[DFT-PBEsol] (110)-oriented As4 W5 surface in #87, 6.8 Å thick film: work function = 4.19 eV
[DFT-PBEsol] Ag2GaS3 in Cc, (010) surface, 12.0 Å film: work function = 5.96 eV
[sX-LDA] IrAl3 in Pnma, (010) surface, 11.5 Å film: work function = 3.88 eV
[rMS-RPBEl] (100)-oriented Mo5 Nb2 Ta1 surface in #139, 11.2 Å thick film: work function = 4.34 eV
[DFT (r2SCAN)] (100)-oriented Cu1 Ir2 Mg3 surface in #65, 6.4 Å thick film: work function = 4.15 eV
[TM] (100)-oriented Hf1 Se2 Sn1 Te2 surface in #12, 12.5 Å thick film: work function = 5.41 eV
[DFT-PBEsol] (001)-oriented Co2 Mn1 surface in #63, 3.9 Å thick film: work function = 5.24 eV
[DFT-PBEsol] (11-20)-oriented B3 Ir1 surface in #187, 8.7 Å thick film: work function = 5.52 eV